We ran r2SCAN ΔSCF on r2SCAN+rVV10 geometries on an F atom (in HF, which has no bond to the surface; bonded to H; donating an H bond to O) of reacted SF4 (split into F2OS (with O from the slab, with no bond to the surface), HF (with H from the slab, with no bond to the surface) and F (on Al)) on amorphous Al<sub>2</sub>O<sub>3</sub> bearing 7.2 OH groups per square nanometer (adsorption density 0.90 nm⁻²) (remark: not checked against measurements; one small patch, and a learned potential made the glass; the surface is metastable, as it has a lower form; other products may be lower) and found that its core-level F 1s binding-energy shift relative to F bonded to S in gaseous SF<sub>4</sub>, a mean over 4 such atoms is -3.24 eV, its F 1s initial-state CLS relative to the F bonded to S in the free SF<sub>4</sub> molecule, mean of 4 such atoms is -2.88 eV and its ΔE<sub>FS</sub>(F 1s) relative to the mean over 4 F atoms bonded to S in gaseous SF<sub>4</sub> is -0.36 eV.
When an F atom (bonded to W; F-W 1.80 Å; one of 3 alike) of intact adsorbed WF6 on AlN(0001) with 0.75 F per top-layer Al atom (adsorption density 1.00 nm⁻²) is calculated with HSE06 ΔSCF on r2SCAN+rVV10 geometries (remark: not checked against measurements; the slab has an unscreened polarization field; a bond of the surface opens; less sure, as electrons probably drifted into a level that the hole pulls down), the F 1s XPS chemical shift referenced to the F atom bonded to W in the free WF<sub>6</sub> molecule is -0.10 eV.
When an F atom (bonded to Si of the surface) of reacted HF (split into F (on Si) and H (on Si)) on bare Si(111), with adatoms and rest atoms (2×2) (adsorption density 0.65 nm⁻²) is calculated with PBEsol ΔSCF on r2SCAN+rVV10 geometries (remark: not checked against measurements; the real surface's full reconstruction is left out; other products may be lower), the F 1s XPS chemical shift referenced to the F atom bonded to H in the free HF molecule is -3.73 eV.
We ran PBEsol ΔSCF on r2SCAN+rVV10 geometries on an F atom (bonded to Ga, and to Cu of the surface; one of 2 alike) of intact adsorbed GaF3 on uncovered (111) face of copper (adsorption density 1.14 nm⁻²) (remark: not checked against measurements) and found that its BE(F 1s) + Φ(adsorbate-free surface) − BE(F 1s, F bonded to Ga in GaF<sub>3</sub> gas) is -4.61 eV.
When an F atom (in F5W; bonded to W; F-W 1.88 Å) of the adsorbed product of the step WF6 → WF5* + F* on pristine InP(110) (adsorption density 0.68 nm⁻²) is calculated with r2SCAN ΔSCF on r2SCAN+rVV10 geometries (remark: not checked against measurements; the product may have lower forms; less sure, as electrons probably drifted into a level that the hole pulls down), the F 1s XPS chemical shift referenced to the F atom bonded to W in the free WF<sub>6</sub> molecule is -4.15 eV and the final-state contribution to the F 1s core-level shift relative to F bonded to W in gas-phase WF<sub>6</sub> is -2.55 eV.
When an F atom (in F5W; bonded to W, and to Co of the surface; F-W 1.95 Å, F-surface Co 2.14 Å; one of 2 alike) of the adsorbed product of the step WF6 → WF5* + F* on uncovered (0001) face of cobalt (adsorption density 1.19 nm⁻²) is calculated with PBEsol ΔSCF on r2SCAN+rVV10 geometries (remark: not checked against measurements; the product may have lower forms), the BE(F 1s) + Φ(adsorbate-free surface) − BE(F 1s, F bonded to W in WF<sub>6</sub> gas) is -3.81 eV.
When an F atom (bonded to 3 In of the surface) of reacted F2 (split into 2 × F (on In)) on bare (111) slab of bixbyite-phase In<sub>2</sub>O<sub>3</sub> (adsorption density 0.56 nm⁻²) is calculated with HSE06 ΔSCF on r2SCAN+rVV10 geometries (remark: not checked against measurements; other products may be lower), the chemical shift ΔE<sub>b</sub> of the fluorine 1s binding energy relative to fluorine bonded to fluorine in F<sub>2</sub> vapour is -6.29 eV.
We ran PBEsol ΔSCF on r2SCAN+rVV10 geometries on an F atom (bonded to C; one of 6 alike) of intact adsorbed hexafluoroacetylacetone (enol) on pristine RuAl(110) (adsorption density 1.00 nm⁻²) (remark: not checked against measurements) and found that its core-level F 1s binding-energy shift (relative to F bonded to C in gaseous Hhfac, a mean over 6 such atoms, after adding the adsorbate-free surface's work function) is -2.24 eV.
When an F atom (bonded to Ga of the surface) of reacted XeF2 (split into Xe (with no bond to the surface), F (on Ga) and F (on As)) on pristine GaAs(110) (adsorption density 0.74 nm⁻²) is calculated with PBEsol ΔSCF on r2SCAN+rVV10 geometries (remark: not checked against measurements; other products may be lower), the F 1s XPS chemical shift referenced to the F atom bonded to Xe in the free XeF<sub>2</sub> molecule is -3.25 eV.
When F on O's site next to Lu on Hf's site in monoclinic HfO2 (P21/c) (charge 0, on the O site with 3 Hf at 2.04 to 2.14 Å, atom: F with 2 Hf at 2.11 to 2.25 Å, 1 Lu at 2.22 Å and 3 O at 2.50 to 2.74 Å, part of the defect) is calculated with r2SCAN ΔSCF (remark: such values missed their lab check, which had only other elements), the F 1s core-level shift with respect to F_O in the +1 charge state is -0.34 eV, the initial-state component of the F 1s XPS chemical shift, referenced to fluorine substituting for oxygen in the +1 charge state is -0.39 eV and the final-state component of the F 1s CLS (vs. F_O with q = +1) is 0.05 eV.
When an F atom (bonded to Ti of the surface) of intact adsorbed ClF3 on hydroxylated (001) face of anatase-phase TiO<sub>2</sub> bearing 4.7 terminal OH groups per square nanometer (adsorption density 0.78 nm⁻²) is calculated with PBEsol ΔSCF on r2SCAN+rVV10 geometries (remark: not checked against measurements; the real surface's full reconstruction is left out; partly dissociated, with a bond stretched by over 18%), the core-level F 1s binding-energy shift relative to F bonded to Cl in gaseous ClF<sub>3</sub>, a mean over 3 such atoms is -3.38 eV.
When an F atom (bonded to 2 Ga of the surface) of reacted HF (split into F (on Ga) and H (on O)) on clean β-Ga<sub>2</sub>O<sub>3</sub>(010) slab (adsorption density 0.73 nm⁻²) is calculated with PBEsol ΔSCF on r2SCAN+rVV10 geometries (remark: not checked against measurements; the surface is metastable, as it has a lower form; other products may be lower), the F 1s XPS chemical shift referenced to the F atom bonded to H in the free HF molecule is -2.97 eV.
We ran r2SCAN ΔSCF on the lanthanum–fluorine complex (La<sub>Hf</sub>–F<sub>O</sub>) in HfZrO<sub>4</sub> (hafnium zirconium oxide) (#7) (polar orthorhombic phase, Hf and Zr in alternate (001) planes, charge 0, on the O site with 2 Hf at 2.04 to 2.13 Å and 1 Zr at 2.17 Å, atom: F with 1 Hf at 2.10 Å, 1 Zr at 2.26 Å, 1 La at 2.44 Å and 3 O at 2.57 to 2.71 Å, part of the defect) (remark: such values missed their lab check, which had only other elements) and found that its F 1s core-level shift with respect to F_O in the +1 charge state is -0.19 eV, its initial-state component of the F 1s XPS chemical shift, referenced to fluorine substituting for oxygen in the +1 charge state is -0.22 eV and its final-state component of the F 1s CLS (vs. F_O with q = +1) is 0.03 eV.
We ran PBEsol ΔSCF on r2SCAN+rVV10 geometries on an F atom (in a molecule with no bond to the surface; bonded to Cl; accepting an H bond from O; one of 2 alike) of intact adsorbed ClF3 on trimethylsilylated α-cristobalite SiO<sub>2</sub>(101) (2.4 OSiMe3/nm², 2.4 OH/nm²) (adsorption density 0.61 nm⁻²) (remark: not checked against measurements; one of several forms of this termination; at best metastable, as a reacted form is lower) and found that its ΔE<sub>B</sub>(F 1s) relative to gas-phase ClF<sub>3</sub>, F bonded to Cl at 1.71 Å is -2.23 eV.
We ran PBEsol ΔSCF on r2SCAN geometries on the fluorine–aluminum complex (F<sub>O</sub>–Al<sub>Sc</sub>) in cubic Sc<sub>2</sub>O<sub>3</sub> (#206) (charge -1, on the Sc site with 6 O at 2.12 Å, atom: F with 1 Al at 1.94 Å, 3 Sc at 2.19 to 2.32 Å and 1 O at 2.49 Å, part of the defect) (remark: such values missed their lab check, which had only other elements) and found that its F 1s core-level shift with respect to F_O in the +1 charge state is -0.63 eV.
When an F atom (bonded to C; one of 6 alike) of intact adsorbed hexafluoroacetylacetone (enol) on a-Si<sub>2</sub>N<sub>2</sub>O whose surface holds 1.7 NH<sub>2</sub>, 3.4 OH and 3.4 NH per nm² (adsorption density 0.85 nm⁻²) is calculated with r2SCAN ΔSCF on r2SCAN+rVV10 geometries (remark: not checked against measurements; one small patch, and a learned potential made the glass; the surface is metastable, as it has a lower form; at best metastable, as a reacted form is lower), the F 1s chemical shift relative to F bonded to C in gas-phase Hhfac, mean over 6 alike atoms is -1.27 eV, the initial-state part of the F 1s shift (relative to F bonded to C in gaseous Hhfac, a mean over 6 such atoms) is -0.56 eV and the final-state (screening) part of the F 1s shift (relative to F bonded to C in gaseous Hhfac, a mean over 6 such atoms) is -0.71 eV.